DFT results

r2SCAN run on amorphous In-Ga oxide (In:Ga = 1:2), O atom (bonded to 1 In and 3 Ga; 2.89 Å from the defect) at an O vacancy (charge 0; the missing O was bonded to 3 Ga; nearest metals Ga at 1.5 Å, Ga at 1.5 Å, Ga at 2.4 Å, Ga at 3.0 Å and Ga at 3.0 Å) (remark: such values missed their lab check; a learned potential made the glass) finished: nuclear quadrupole coupling constant C_Q of ¹⁷O = 3.77 MHz, quadrupole asymmetry parameter η = 0.74
r2SCAN run on amorphous InGaO_x (In/Ga = 2/1), O atom (bonded to 1 In and 2 Ga at 1.85 to 2.17 Å), quenched structure 6, no defects (remark: such values missed their lab check; a learned potential made the glass) finished: nuclear quadrupole coupling constant C_Q of ¹⁷O = 5.83 MHz, quadrupole asymmetry parameter η = 0.52